Crystal, Space group, Theory, Remark, Result, lab value
MgSnP2, I-42d, r2SCAN, -, "κph,a (300 K, r2SCAN BTE) 18.48 W/m-K; phonon thermal conductivity along b at 300 K from r²SCAN Boltzmann transport calculations 18.48 W/m-K; κL along c at 300 K (r2SCAN-BTE) 21.49 W/m-K; phonon MFP at 50% of cumulative κL at 300 K from the Boltzmann transport equation with r2SCAN 256.9 nm; average LTC at 300 K excluding isotope scattering, from r2SCAN Boltzmann transport calculations 20.65 W/m-K; r2SCAN BTE 4ph share of heat-carrying phonon scattering at T = 300 K 7.6 %", -
γ-indium sesquiselenide, -, r2SCAN, -, "κph,a (300 K, r2SCAN BTE) 1.28 W/m-K; phonon thermal conductivity along b at 300 K from r²SCAN Boltzmann transport calculations 1.28 W/m-K; κL along c at 300 K (r2SCAN-BTE) 1.27 W/m-K; phonon MFP at 50% of cumulative κL at 300 K from the Boltzmann transport equation with r2SCAN 76.0 nm; average LTC at 300 K excluding isotope scattering, from r2SCAN Boltzmann transport calculations 1.29 W/m-K; r2SCAN BTE 4ph share of heat-carrying phonon scattering at T = 300 K 9.0 %", "In2Se3 (α1, hexagonal): thermal conductivity = 1.05 W/(m K) (300 K, lattice part); In2Se3 (β, R-3m): thermal conductivity = 60 W/(m K) (in the basal plane, 35 nm thick layer, micro-Raman with FEA)"
Cs2SnSe3, No. 12, r2SCAN, -, "κph,a (300 K, r2SCAN BTE) 0.24 W/m-K; phonon thermal conductivity along b at 300 K from r²SCAN Boltzmann transport calculations 0.34 W/m-K; κL along c at 300 K (r2SCAN-BTE) 0.22 W/m-K; phonon MFP at 50% of cumulative κL at 300 K from the Boltzmann transport equation with r2SCAN 3.7 nm; average LTC at 300 K excluding isotope scattering, from r2SCAN Boltzmann transport calculations 0.29 W/m-K; r2SCAN BTE 4ph share of heat-carrying phonon scattering at T = 300 K 31.1 %", -
AgZn2AlO4, No. 121, r2SCAN, -, "κph,a (300 K, r2SCAN BTE) 4.56 W/m-K; phonon thermal conductivity along b at 300 K from r²SCAN Boltzmann transport calculations 4.56 W/m-K; κL along c at 300 K (r2SCAN-BTE) 3.66 W/m-K; phonon MFP at 50% of cumulative κL at 300 K from the Boltzmann transport equation with r2SCAN 12.6 nm; average LTC at 300 K excluding isotope scattering, from r2SCAN Boltzmann transport calculations 4.35 W/m-K; r2SCAN BTE 4ph share of heat-carrying phonon scattering at T = 300 K 22.2 %", -
RuAs4, No. 20, r2SCAN, -, "κph,a (300 K, r2SCAN BTE) 13.74 W/m-K; phonon thermal conductivity along b at 300 K from r²SCAN Boltzmann transport calculations 10.47 W/m-K; κL along c at 300 K (r2SCAN-BTE) 10.73 W/m-K; phonon MFP at 50% of cumulative κL at 300 K from the Boltzmann transport equation with r2SCAN 70.6 nm; average LTC at 300 K excluding isotope scattering, from r2SCAN Boltzmann transport calculations 11.76 W/m-K; r2SCAN BTE 4ph share of heat-carrying phonon scattering at T = 300 K 3.1 %", -
NaMn3I8, R-3m, r2SCAN+rVV10, "without scattering by electrons or spins; metallic, and in good metals electrons carry most of the heat; the lattice part leaves out scattering by electrons, so may be too high", "κph,a (300 K, r2SCAN BTE) 1.17 W/m-K; phonon thermal conductivity along b at 300 K from r²SCAN Boltzmann transport calculations 1.17 W/m-K; κL along c at 300 K (r2SCAN-BTE) 0.41 W/m-K; average LTC at 300 K excluding isotope scattering, from r2SCAN Boltzmann transport calculations 0.92 W/m-K; maximum directional lattice thermal conductivity at 300 K from the Boltzmann transport equation with r2SCAN 1.17 W/m-K", -
Ge2SeS, No. 11, r2SCAN+rVV10, -, "κph,a (300 K, r2SCAN BTE) 3.14 W/m-K; phonon thermal conductivity along b at 300 K from r²SCAN Boltzmann transport calculations 8.37 W/m-K; κL along c at 300 K (r2SCAN-BTE) 1.25 W/m-K; phonon MFP at 50% of cumulative κL at 300 K from the Boltzmann transport equation with r2SCAN 24.5 nm; average LTC at 300 K excluding isotope scattering, from r2SCAN Boltzmann transport calculations 4.44 W/m-K; r2SCAN BTE 4ph share of heat-carrying phonon scattering at T = 300 K 9.0 %", -
HoWB4, Pbam, r2SCAN, -, "κph,a (300 K, r2SCAN BTE) 37.56 W/m-K; phonon thermal conductivity along b at 300 K from r²SCAN Boltzmann transport calculations 33.25 W/m-K; κL along c at 300 K (r2SCAN-BTE) 45.66 W/m-K; phonon MFP at 50% of cumulative κL at 300 K from the Boltzmann transport equation with r2SCAN 247.9 nm; average LTC at 300 K excluding isotope scattering, from r2SCAN Boltzmann transport calculations 40.65 W/m-K; r2SCAN BTE 4ph share of heat-carrying phonon scattering at T = 300 K 2.6 %", -